Formula  System  Theory  Remark  ¹⁷O QCC (C_Q) [MHz]
amorphous InGaZnO₄ quenched at 270 K/ps  O atom (bonded to 2 Ga and 2 Zn; 2.52 Å from the defect) at interstitial H (charge -1; as H on metal; nearest metals Ga at 1.7 Å, In at 2.3 Å, Ga at 2.5 Å, Ga at 2.6 Å and Zn at 3.1 Å)  LAK on r²SCAN geometries  such values missed their lab check; a learned potential made the glass; usually not the lowest form at this charge  3.56